fcc silver / PET-MAD-S 1.6 (machine-learned potential) / shear modulus (Hill average) 30.06 GPa / Young's modulus (Hill average) 80.57 GPa / elastic constant C11 107.1 GPa / elastic constant C12 72.35 GPa / elastic constant C44 43.40 GPa; vs measured: shear modulus = 27 GPa (approximate), Young's modulus = 81 GPa (fcc, 293 K), C11 = 120 GPa (fcc, single crystal, 298 K), C12 = 93 GPa (single crystal, 300 K), C44 = 43.7 GPa (single crystal)